1. Cs2SrNiF6 (space group Fm-3m): HSE06 hybrid DFT computed energy gap 6.63 eV
2. AuPd₂Y₅ (space group I4/mcm, tetragonal): r2SCAN meta-GGA computed energy gap 0.00 eV
3. NiGeTaO6 (space group P42nm): HSE06 hybrid DFT computed energy gap 1.69 eV
4. Co₃GaMn₂ (space group P3̄m1, trigonal): r2SCAN meta-GGA computed energy gap 0.00 eV
5. Rb3Cu2MgCl9 (space group P-3m1): HSE06 hybrid DFT computed energy gap 1.10 eV
6. K3CdMn2F9 (space group P-3m1): HSE06 hybrid DFT computed energy gap 4.19 eV
7. Al₄BaO₇ (space group C2/c, monoclinic): HSE06 hybrid DFT computed energy gap 5.42 eV
8. GdI₆K₂Tl (space group C2, monoclinic): HSE06 hybrid DFT computed energy gap 3.93 eV